First-principles data

At the r²SCAN level, Ag6Al10B (R3m, rhombohedral) shows a magnetic moment per atom of 0.00 μB per atom. According to r²SCAN, Mo3(OH)I5 (C2/c) has a volume of 31.2 A^3/atom.